Simulation summary

* α-CsPbI3 in Pm-3m, #221: r²SCAN+rVV10 (remark: without LO-TO splitting) top optical phonon 85 cm⁻¹